Relaxed structures from a DFT study of interstitial H in amorphous In-Ga-Zn oxide (In:Ga:Zn = 2:3:1)

They can include metastable forms and reference structures, such as a clean host or a free molecule. Learned potentials proposed many of the starting structures, and made any amorphous part.

A periodic cell (Ga36HIn24O102Zn12, charge +1), relaxed in HSE06:
175
Lattice="12.983 0 0 0 12.983 0 0 0 12.983" pbc="T T T"
O 8.741 10.287 0.041
O 2.93 11.684 0.014
O 0.165 4.228 0.098
Ga 8.943 4.364 0.088
In 2.343 9.613 0.118
Ga 4.735 12.35 0.052
O 6.501 12.297 0.445
O 5.381 9.775 0.546
Ga 9.995 9.108 0.583
In 7.577 1.039 0.732
Ga 6.256 6.189 0.844
Ga 4.985 3.296 0.94
Zn 7.129 10.543 0.946
Ga 11.948 5.295 0.981
Zn 1.849 3.517 1.079
O 0.182 12.406 1.083
O 12.595 7.05 1.154
H 0.543 10.91 1.342
O 4.165 0.571 1.365
O 8.771 3.039 1.361
O 11.664 2.317 1.456
O 11.442 9.778 1.596
In 2.16 12.911 1.567
O 0.994 10.083 1.677
O 5.938 4.686 1.838
O 9.268 0.221 1.923
O 9.313 8.093 1.944
O 3.142 8.838 1.895
In 2.129 6.917 1.986
O 6.39 7.532 2.025
Ga 4.952 8.68 2.019
Ga 10.094 1.88 2.145
O 1.617 1.841 2.209
O 1.557 4.968 2.399
Ga 12.132 8.307 2.448
O 6.777 1.652 2.643
O 4.209 2.94 2.572
Zn 11.836 11.487 2.605
Ga 12.816 1.796 2.752
O 11.562 5.125 2.779
Ga 5.053 1.134 2.902
O 7.68 10.646 2.89
O 3.791 6.609 3.2
In 7.764 3.414 3.295
Ga 8.904 12.011 3.266
O 0.795 8.028 3.363
Ga 9.305 9.123 3.439
O 2.38 11.84 3.419
O 12.027 0.302 3.478
Ga 1.602 10.085 3.457
Ga 0.196 4.704 3.585
In 4.664 4.762 3.634
O 8.427 5.379 3.592
Zn 7.197 6.885 3.645
O 5.273 12.187 3.705
O 9.647 2.425 3.848
O 5.238 9.222 3.782
O 10.167 10.755 3.78
O 11.037 8.115 4.022
Zn 2.32 2.394 4.149
O 0.258 2.996 4.119
In 10.248 6.135 4.078
Ga 6.239 10.707 4.067
O 12.976 10.776 4.302
O 4.049 1.222 4.509
Ga 3.668 12.367 4.625
O 8.25 8.215 4.663
O 6.323 3.742 4.787
O 8.471 12.889 4.808
In 4.13 7.836 4.942
O 2.407 9.259 4.936
O 5.733 6.295 4.965
O 0.303 5.744 5.096
Ga 9.708 1.229 5.229
O 3.471 3.846 5.163
Ga 1.021 7.504 5.158
Zn 11.579 9.781 5.303
In 12.959 12.782 5.289
O 1.531 1.124 5.558
O 10.796 5.198 5.815
O 6.837 10.664 5.814
O 2.556 6.799 5.924
In 5.166 2.325 6.016
O 11.089 0.388 6.091
Ga 6.523 5.128 6.227
O 0.059 8.596 6.319
O 3.476 11.657 6.291
Ga 7.467 12.308 6.305
Ga 2.778 5.029 6.399
In 7.083 8.445 6.36
O 8.967 2.381 6.457
Ga 12.644 4.786 6.598
O 6.505 0.848 6.68
In 1.766 10.229 6.676
Ga 10.047 3.817 6.762
O 5.03 8.49 6.775
O 10.608 10.524 6.864
Ga 1.787 2.092 7.105
O 1.424 3.95 7.058
O 7.462 6.48 7.07
O 0.435 11.697 7.077
O 11.757 3.253 7.18
O 3.62 1.656 7.382
O 6.09 3.704 7.355
Ga 10.588 12.275 7.509
O 4.022 5.476 7.666
O 8.736 12.555 7.66
Ga 3.776 12.841 7.759
O 12.887 6.101 7.929
O 10.475 7.835 7.875
Ga 12.306 7.845 7.871
Zn 4.655 10.163 7.893
In 7.98 1.548 8.129
O 9.181 4.574 8.106
Zn 9.152 6.455 8.133
O 7.993 9.154 8.095
O 2.818 9.262 8.16
Ga 9.799 9.522 8.157
O 5.28 11.937 8.365
O 0.855 1.413 8.512
In 4.056 7.408 8.484
Ga 0.645 12.54 8.802
In 11.86 2.06 8.882
O 2.538 12.13 8.88
O 11.672 12.88 8.859
In 5.034 4.279 9.056
O 12.812 9.086 9.129
O 9.739 1.998 9.36
O 5.322 9.04 9.427
In 0.632 5.409 9.745
Ga 7.138 9.425 9.675
O 6.848 1.114 9.79
O 2.322 7.048 9.834
O 9.949 10.241 9.803
Zn 8.903 4.076 9.869
In 1.758 9.04 9.978
Ga 6.019 12.473 9.976
O 12.526 3.645 10.112
O 5.015 6.205 10.056
O 6.895 4.191 10.158
O 4.362 2.755 10.288
O 9.151 6.202 10.264
O 7.22 11.12 10.409
O 2.283 4.564 10.627
O 0.776 11.943 10.62
In 7.052 6.199 10.83
In 11.75 9.791 10.836
Zn 2.806 11.925 10.842
O 12.307 6.506 10.932
Zn 6.21 2.485 10.997
O 7.188 8.267 11.115
Ga 9.853 1.694 11.198
O 4.644 12.59 11.195
Ga 2.909 2.986 11.34
O 3.341 9.625 11.27
Ga 10.521 6.601 11.42
In 9.082 11.476 11.392
O 11.689 1.527 11.531
O 9.275 3.366 11.606
In 3.358 6.079 11.559
In 5.223 8.809 11.668
Ga 12.894 2.96 11.778
O 0.632 9.291 11.777
O 11.101 11.406 11.924
O 8.808 0.481 12.011
O 1.514 2.013 12.005
O 10.688 8.337 12.034
In 12.613 12.736 12.135
Zn 0.248 7.453 12.338
O 5.01 6.881 12.631
O 7.603 5.58 12.766
O 6.163 2.377 12.886
O 3.517 3.909 12.932
O 2.142 7.162 12.884
O 10.408 5.502 12.974
